Simulation summary

Formula; Space group; Method; Result
AlGa2SrZn; I-4m2; r2SCAN; ⟨ε2^inter⟩ (800–2500 nm) 19
SrZn2Al3; P6/mmm; r2SCAN; "mean Bader effective charge QB of Sr 1.32 e; mean Bader effective charge QB of Zn -1.02 e; mean Bader effective charge QB of Al 0.24 e"
Ca2Ge2MgO7; P-421m; r2SCAN; "electron effective mass for density of states calculations 0.45 m0; effective density of states at the conduction band edge at room temperature 7.5e+18 cm^-3; ΔE to next CB 1.84 eV; effective mass (holes) 8.7 m0; m*_DOS,h 17 m0; valence-band effective DOS at room temperature 1.8e+21 cm^-3"
Y7In; Fm-3m; r2SCAN; "unscreened Drude plasma energy 2.13 eV; lowest plasmon energy ħω_pl 11.81 eV; −ε′/ε″ (633 nm) 0.73; percentage of solar radiation absorbed by an opaque slab 39 %; visible light transmittance of a 10 nm film 37 %; ⟨ε2^inter⟩ (800–2500 nm) 46"
tantalum pentafluoride; C2/m; r2SCAN+rVV10; VB1–VB2 splitting 0.00 eV
Sr2OSe; P21/c; r2SCAN+rVV10; "⟨V_Bader⟩(Sr) 18.6 Å³; ⟨V_Bader⟩(O) 18.5 Å³; ⟨V_Bader⟩(Se) 41.3 Å³"
C26H38N4O8P2; P-1; HSE06; "calculated smallest direct gap 3.82 eV; calculated energy gap including spin-orbit interaction 3.75 eV"
SrCa2WO6; R-3; r2SCAN; me* 1.50 m0
AsCoV6; Pm-3; r2SCAN; "mean Bader effective charge QB of V 0.49 e; mean Bader effective charge QB of Co -1.38 e; mean Bader effective charge QB of As -1.53 e"
RuSb2Te; Immm; r2SCAN+rVV10; "Ru–Te nearest-neighbor distance 2.56 angstrom; Ru–Sb nearest-neighbor distance 2.64 angstrom"
RuSb2Y; P4/nmm; r2SCAN; "per-atom electron population of the occupied Y(4d) states 2.1; EF-referenced center of mass of the occupied Y 4d partial DOS -2.81 eV; per-atom electron population of the occupied Ru(4d) states 7.6; EF-referenced center of mass of the occupied Ru 4d partial DOS -2.30 eV; per-atom electron population of the occupied Sb(5s) states 1.6; EF-referenced center of mass of the occupied Sb 5s partial DOS -9.73 eV"
GeNiTa4; I422; r2SCAN; "unscreened Drude plasma energy 2.13 eV; minimum unscreened plasma energy over polarizations 1.93 eV; lowest plasmon energy ħω_pl 20.56 eV; percentage of solar radiation absorbed by an opaque slab 44 %; visible light transmittance of a 10 nm film 25 %; hyperbolic bandwidth 0.00 eV"
CInRuSc2; P4/mmm; r2SCAN; "mean Bader effective charge QB of Sc 1.57 e; mean Bader effective charge QB of Ru -0.49 e; mean Bader effective charge QB of In -0.99 e; mean Bader effective charge QB of C -1.65 e"
Rb2TlFeO4; I-4; r2SCAN+U; mean Fe spin magnetic moment including the spin polarization it induces 5 Bohr magnetons
CuZn3Zr3; Imm2; r2SCAN; "EFG Vzz (Cu) 6.05 ×10²¹ V/m²; asymmetry parameter of the electric field gradient at Cu 0.04; absolute value of eQV_zz/h at the copper nucleus 32.2 MHz; highest Cu NQR frequency 16.1 MHz"
Hf3ZrGe2; Fmm2; r2SCAN; "shear modulus 99.5 GPa; Young modulus 241 GPa; Poisson ratio 0.21; ρ 11 g/cm3; bulk modulus B 138 GPa; Ranganathan–Ostoja-Starzewski anisotropy index 0.09"
Rh6In2Sn3B2; P-62m; r2SCAN; atomic volume 16.2 Å3/atom
Ga4Ir3La2Mg; P-4m2; r2SCAN; D(EF) with spin-orbit interaction 0.68 per eV per atom
C10H16Cl2N2O4; P21/c; r2SCAN+rVV10; "energy above the convex hull 262 meV atom⁻¹; cohesive energy 4.43 eV per atom; ρ 1.53 g/cm3"
Ag7Mg2; Cmcm; r2SCAN; "reflectance at 450 nm 83 %; reflectance at 550 nm 91 %; reflectance at 633 nm 91 %; reflectance at 650 nm 91 %"
Br6SnTl2; I4/m; r2SCAN+rVV10; "per-atom electron population of the occupied Tl(6s) states 2.0; centroid of the occupied Tl 6s PDOS (E_VBM = 0) -3.28 eV; per-atom electron population of the occupied Tl(6p) states 0.7; per-atom electron population of the occupied Sn(5s) states 1.2; centroid of the occupied Sn 5s PDOS (E_VBM = 0) -7.50 eV; per-atom electron population of the occupied Sn(5p) states 1.9"
Am2CoO14S2Te2; P-1; HSE06; calculated smallest direct gap 3.20 eV
C5H12ClN3O2; P21; r2SCAN+rVV10; "me* at 2° from a 3.5 m0; effective mass of electrons along the crystallographic b axis 11 m0; electron effective mass at 2° from the normal to the ab plane 41 m0"
BiS6Y3; R-3; r2SCAN+rVV10 shifted to the HSE06 gap; "n⊥c (λ = 589 nm) 2.77; refractive index along the c axis at 589 nm 2.72"